First-principles data

| Compound | Symmetry | System | Functional | Mean voltage for removing all the Li, by plain PBEsol [V] |
|---|---|---|---|---|
| LiMnPO4 | Pnma | element: Li | PBEsol, with no atom moved | 2.78 |